Within LDA, the (001) ScNbGe surface in P4/nmm (slab thickness = 22.1 Å) (remark: doubtful: it includes the strain energy of another functional's geometry) is found to have a surface energy of 1.22 J/m2.
The point defect Zr_Hf (site 1 of 2) in Hf₄C₂AsTe in P-6m2 (substitution level 1/16) was studied in OFR2 (remark: doubtful: it includes the strain energy of another functional's geometry), where its substitution energy equals -0.17 eV.
Within rev-vdW-DF2, Ti₃Al (trititanium aluminide) in I4/mmm is found to have a density of states within about 0.4 eV of the Fermi level of 1.103 states/eV per atom.
Within r²SCAN+D3(BJ), a free-standing 2D crystal of TiP₂O₆F₂ in P-3 (2 ML) is found to have an electron affinity of 5.12 eV.
AlGaGeO₅ in Cmc2₁ was studied in r2SCAN, where its volume equals 10.3 Å³/atom.
The (11-20) surface of Ti4TaRu3Cu2 in R3m (8.7 Å film) was studied in HSE06, where its computed band gap equals 0.00 eV.
Within rVV10, the point defect Al_V (6-fold site) in ordered MoVS₀.₅Te₃.₅ in P3m1 (substitution level 1/6) is found to have a substitution energy of 1.43 eV.
MgAgInTe3 in P1 was studied in HSE06, where its lattice constant a equals 4.579 Å, its lattice constant b equals 6.509 Å, its lattice constant c equals 7.926 Å, its density equals 5.115 g/cm³, its mean distance to the nearest neighbour equals 2.781 Å and its mean distance from Ag to its 4 nearest neighbours equals 2.811 Å.
Within PBEsol, the point defect Mg_Ga× in MgPdGa in I4mm (calculated in a cell of 27 atoms) is found to have a density of states within about 0.4 eV of the Fermi level of 0.304 states/eV per atom.
Within r²SCAN+SOC, the (010) Pt₂Cu₁₃ surface in P-1 (slab thickness = 10.7 Å) is found to have a computed band gap of 0.00 eV.
Within r2SCAN, Cd substituting for Na in CsRbNa2S2 in P4mm (1 in 8) is found to have a lattice constant a of 4.754 Å, a lattice constant c of 7.826 Å, a mean distance from the doped site to its 4 nearest neighbours of 2.857 Å and a change in volume per atom of 1.189 %.
Within HISS, the (100) surface of Y3GeTe2 in Immm (4.2 Å film) is found to have a density of states within about 0.2 eV of the Fermi level of 0.537 states/eV per atom.